We ran PBE0-D3(BJ)//ωB97X-D3(BJ) on the gas-phase dissociation BCl2Br → BClBr + Cl (remark: not checked against measurements) and found that its dissociation energy at 0 K is 4.99 eV.
When the reaction Hf(NEtMe)4 → HfC12H32N4* (in which the surface's N-Si bond parts; Hf(NEtMe)4 = tetrakis(ethylmethylamido)hafnium) on amorphous Si3N4 with 4.3 NH2 and 4.3 NH per nm² (2.33 nm² cell) is calculated with HSE06-D3(BJ)//r²SCAN+rVV10 (remark: r2SCAN+rVV10 missed its lab check on barriers; its edge-sharing tetrahedra may be unusually reactive; one patch of a glass that a learned potential made; other bonds change too; the slab has a lower form), the energy barrier with respect to the adsorbed state is 1.46 eV and the ΔE‡ relative to the separated reactants is 0.10 eV.